Computed values

Ni3PtGe2 (No. 187) was studied in DFT-PBEsol, where its DOS within ~0.2 eV of E_F equals 0.612 states/eV per atom.
Cr2Co3 (I4/mmm) was studied in DFT-r2SCAN, where its DOS within ~0.2 eV of E_F equals 0.928 states/eV per atom.
Ir3PuB2 (No. 191) ((0001) biaxial strain, ε = +0.8%) was studied in HSE12s, where its DOS within ~0.2 eV of E_F equals 0.278 states/eV per atom, its near-E_F spin polarization equals 36.74 %, its maximum spin magnetic moment on a single atom equals 5.055 μ_B, its total energy per atom referenced to zero strain equals 2.988 meV atom⁻¹ and its average in-plane stress (tensile positive) equals 4.379 GPa.
Within MS2, Al2Mo5C2N (No. 166) is found to have a DOS within ~0.2 eV of E_F of 0.828 states/eV per atom.
Fe3NiSi4 (R3) was studied in GAM, where its DOS within ~0.2 eV of E_F equals 0.552 states/eV per atom, its near-E_F spin polarization equals -63.08 % and its maximum spin magnetic moment on a single atom equals 0.842 μ_B.
CoNbTa2Zr2 (No. 12) was studied in DFT (LDA), where its DOS within ~0.2 eV of E_F equals 0.812 states/eV per atom.
Ni3Mn2 (No. 166) ((10-10) biaxial strain, ε = -3.6%) was studied in DFT-r2SCAN (remark: doubtful), where its DOS within ~0.2 eV of E_F equals 1.201 states/eV per atom and its maximum spin magnetic moment on a single atom equals 1.673 μ_B.
Within DFT-HSE06, L21 GaRu2Ti is found to have a DOS within ~0.2 eV of E_F of 0.648 states/eV per atom and an average band velocity magnitude at E_F of 4.112 10⁵ m/s.